First-principles data

BEEF-vdW on rescaled rev-vdW-DF2 geometries predicts that the outward O diffusion step at the Ti₅Si₃(0001) surface terminated by Si and Ti (adsorbed oxygen at 4.2 atoms per nm² (2 per cell), only the most loosely bound atom below the surface, moving from its most favorable site between 2.15 and 4.3 Å deep to the most favorable one at most 2.15 Å deep) (remark: not checked against measurements; run without spin, though it may be magnetic) has an overall activation energy (no ZPE) of 2.90 eV.
DD-PBE0 on HSE06 geometries predicts that Os replacing Ti (Os_Ti) in rutile TiO₂ (P4₂/mnm) (charge -1, spin 1/2, about C2h symmetry, nucleus: Ti with 6 O at 1.93 to 2.03 Å, 3.58 Å from the atom with the most spin, mean of 4 alike) (remark: hardly checked against measurements for such a metal) has an A_iso(⁴⁷Ti) of 0.35 MHz and an axial component of the ⁴⁷Ti hyperfine tensor, (A∥ − a_iso)/2 of 0.30 MHz.
r2SCAN+rVV10 predicts that a surface N atom (bonded to 2 Si, and to Si of the adsorbate; 0.3 Å below the adsorbate-free surface's top heavy atom) beside intact adsorbed SiHCl3 on bare (0001)-oriented β-Si₃N₄ surface (at a coverage of 0.67/nm²) (remark: the surface is metastable, as it has a lower form; at best metastable, as a reacted form is lower) has a min. N-Si bond distance of 1.73 Å, a length of the longest nitrogen–silicon bond of 1.77 Å and a r(N_surf–Si_ads) of 1.70 Å.
RPBE//rev-vdW-DF2 predicts that the bond-breaking step that turns adsorbed HfHCl₂ into adsorbed HfCl₂ plus hydrogen adatom on Hf/N-terminated HfN(100) (remark: this method puts whole depositions too far uphill) has a surface reaction energy ΔE, each adsorbate in its own cell of 0.25 eV.
PBEsol ΔSCF on r2SCAN geometries predicts that an Y–Ge defect pair (Y_Zr–Ge_Zr) in monoclinic ZrO₂ (P2₁/c) (charge -1, atom: Y with 7 O at 2.17 to 2.40 Å, part of the defect) (remark: such values missed their lab check, which had only other elements) has a ΔEB(Y 3d) relative to Y_Zr (q = -1) of 0.29 eV.
harmonic transition-state theory on rev-vdW-DF2 predicts that the reaction Ni(CH2CHCH2)(Cp)* → Ni(Cp)* + CH2CHCH2* on Si-terminated NiSi2(111) precovered with 5.2 I per nm² (1.15 nm² of surface per periodic cell) (remark: this method missed its lab check on clean surfaces' barriers; may be too fast, as any rise to the separated fragments isn't counted) has a log10(kf/s⁻¹) at 200 °C of 6.7, a log10(kf/s⁻¹) at 300 °C of 7.9 and a log10(kf/s⁻¹) at 400 °C of 8.7.
harmonic transition-state theory on r2SCAN+rVV10//rev-vdW-DF2 predicts that Si₂H₆* dissociation to SiH₃SiH₂* and H* on the Co/Si-terminated CoSi(100) surface at a preadsorbed CO coverage of 3.4 nm⁻² (1.17 nm² of surface per periodic cell) (remark: the same calculation in rev-vdW-DF2 missed its lab check on clean surfaces' barriers; no saddle was found on the path; the slab's lower magnetic state isn't used) has a log₁₀(k_−1/s⁻¹), reverse step, per site with θ = 1 for each reacting adsorbate, T = 300 °C of 7.7 and a log₁₀ of the reaction probability per gas-surface collision at 300 °C, without blocking by the layer of 0.0.
RPBE//r2SCAN+rVV10 predicts that the etch reaction LaF3(s) + 3 Htfac(g) → La(tfac)3(g) + 3 HF(g) (tfac = trifluoroacetylacetonate) of LaF₃ (bulk) (P-3c1) (remark: only r2SCAN+rVV10 has a lab check's verdict) has a total reaction energy per atom removed of 2.18 eV.